Calculations on the N_O defect in amorphous InGaZnO<sub>4</sub> with a low mass density of 5.53 g cm⁻³ (original site bonds O–Ga 1.86 Å, O–Zn 1.96 Å, O–In 2.11 Å, E<sub>F</sub> = E<sub>CBM</sub>, chemical potentials from ½N<sub>2</sub> and ½O<sub>2</sub>) with HISS (remark: a learned potential made the glass; not checked against measurements, and a related check on crystals missed; a single hole may be bound too weakly; one site in one model) yield a defect formation energy E^f[X^q] for q = 0 of 4.50 eV.
With r2SCAN, we obtain for a Pt-on-Si substitution in α-quartz silica (minimum-energy configuration at every charge state) (remark: the spin is unsure; not checked against measurements) a ΔV<sub>rel</sub> (q = +1, E<sub>F</sub> = E<sub>V</sub>) of 1.7 Å^3 and a trace of the relaxation volume tensor for q = +1, E<sub>F</sub> at the CBM of 16.6 Å^3.
Calculations on a Cr-on-Si substitution in zinc-blende silicon carbide (minimum-energy configuration at every charge state) with DD-r2SCAN (remark: not checked against measurements) yield a lowest eigenvalue of the elastic dipole tensor in charge state +1, with the Fermi level at the VBM (positive for lattice expansion) of 1.0 eV, a second-largest principal value of the elastic dipole tensor P<sub>ij</sub> at q = +1 with the Fermi level at the valence band edge (positive sign for expansion) of 1.0 eV and a maximum principal elastic dipole, charge +1, E<sub>F</sub> − E<sub>VBM</sub> = 0 (positive for expansion) of 2.6 eV.
Calculations on the etch step (*Si)GeHCl2 + H2O(g) → *SiH + GeHCl2(OH)(g) (H2O breaking the last Ge-Si back bond) on Si(111):H (1 H per top Si) (1.15 nm² supercell) with transition-state theory on HSE06-D3(BJ)//r2SCAN+rVV10 with a CCSD(T) cluster correction (remark: r2SCAN+rVV10 missed its lab check on barriers) yield a log10 of the reaction rate per free site in s⁻¹ from the gas phase at 1 Torr and 25 °C of -32.5, a log10 of the reaction rate per free site in s⁻¹ from the gas phase at 1 Torr and 250 °C of -17.6, a log10 of the reaction rate per free site in s⁻¹ from the gas phase at 1 Torr and 600 °C of -9.6, a log10 of the elementary-step rate constant in s⁻¹ from the adsorbed state at T = 25 °C of -26.6 and a log10 of the elementary-step rate constant in s⁻¹ from the adsorbed state at T = 250 °C of -10.6.
With rev-vdW-DF2, we obtain for an ordered monolayer of the thiol C11H24S (R-SH → RS* + H*, R = undecyl, H* on a surface anion) on clean (001) surface of monoclinic HfO<sub>2</sub> (Γ = 2.53 molecules nm⁻², 2/cell) (remark: not checked against measurements; includes a rearrangement of the surface) a grafting energy per molecule from the vapour onto the ungrafted surface (favourable when negative) of -2.37 eV and a reaction energy per unit area relative to the uncoated surface and gas-phase molecules (negative = favorable) of -6.0 eV/nm².
Calculations on AlCl3/Ru(0001) with optB88-vdW//rev-vdW-DF2 (remark: the same calculation in rev-vdW-DF2 missed its lab check; some starts fell apart, so it may be short-lived) yield an adsorbate binding energy (negative = attractive) of -2.30 eV and a formation energy E<sub>f</sub> with respect to solid aluminum and gaseous HCl and H<sub>2</sub> of -5.59 eV.